DFT results

Compound  System  Method  Remark  Result
amorphous In-Ga oxide (In:Ga = 3:1)  O atom (neighbours In at 2.06 Å (which has 5 O), In at 2.07 Å (5 O), In at 2.14 Å (5 O); 1.8 Å from the defect) at an O vacancy holding one H (charge 0; as H on metal; the missing O was bonded to 4 In; nearest metals In at 1.9 Å, In at 2.0 Å, In at 2.4 Å, In at 3.8 Å and In at 3.8 Å)  r2SCAN meta-GGA  a learned potential made the glass; it may ionize in a larger cell; this form is never the stable one in HSE06  integrated s spin density within the atom's PAW sphere 0.005 electrons; on-site p spin magnetisation within the PAW radius 0.030 electrons
hydrogen interstitial (H_i) in amorphous In<sub>2</sub>O<sub>3</sub>  q = +1, hydroxyl site: O coordinated by In (2.15 Å), In (2.25 Å), In (2.27 Å), next O 1.74 Å away from H  r2SCAN meta-GGA  a learned potential made the glass; this method's wavenumbers just missed their lab check  calculated harmonic O-H stretch frequency 3174 cm^-1; oxygen–hydrogen bond length 0.992 Å; net charge on H by Bader partitioning 0.60 e
gaseous iPrCp  name: isopropylcyclopentadienyl radical  PBE0-D3(BJ)//ωB97X-D3(BJ)  this method's mean absolute error is over its lab check's limit  EA_ad 1.65 eV
amorphous HfO<sub>2</sub> surface with an OH density of 6.7 nm⁻²  reaction O-H* + HfCp2Cl2 → O-Hf(C5H5)2Cl* + HCl (HfCp2Cl2 = dichlorobis(cyclopentadienyl)hafnium) at a full inhibitor layer of acetylacetone (enol) (bound by Hacac + OH* → C5H7O2* + H2O; 3.3 per nm²), less one molecule per cell,, at a gas pressure of 10 Pa, in a 1.19 nm² simulation cell  transition-state theory on ωB97M-V//r²SCAN+rVV10  not checked against measurements; a higher saddle may lie on the way; from a constrained structure, not a true saddle; one patch of a glass that a learned potential made; the true top may be higher; with estimated vibrations  lg(k/s⁻¹) for the reaction starting from the adsorbed state, 250 °C -16.6